Simulation summary

an O vacancy with added H near the interface of HfO2/SiO2 on Si(001) (model 2) (0.0 Å below the upper SiO2/Si(001) interface (interface 1), in the Si) was studied in TASK (remark: one site in one model; a metastable level in HSE06; the same calculation in HSE06 missed its lab check), where its thermodynamic transition level ε(+1/0) relative to the Si valence band maximum equals 0.84 eV and its thermodynamic transition level ε(0/-1) relative to the Si valence band maximum equals 0.33 eV. Within r2SCAN, interstitial H near the interface of Si4O5N2 on Si(001) (1.3 Å into the Si from interface 1, bonded to 1 N at charge +1, bonded to 1 Si at charge -1) (remark: one site in one model; its depth differs with its charge; the same calculation in HSE06 missed its lab check) is found to have a thermodynamic transition level ε(+1/-1) relative to the Si valence band maximum of 0.72 eV. Within HISS, interstitial Si near the interface of SiO2 on Si(001) (model 3) (1.0 Å deep in the amorphous SiO2 measured from interface #1, number of bonds: 3 to O for charge +2 e, 1 to H and 3 to Si for charge 0 e) (remark: one site in one model; one charge is only metastable; includes a wider rearrangement of the stack; the defect moves or rebonds away from this site; the same calculation in HSE06 missed its lab check) is found to have a thermodynamic transition level ε(+2/0) relative to the Si valence band maximum of -0.63 eV and a thermodynamic transition level ε(+1/0) relative to the Si valence band maximum of -1.11 eV.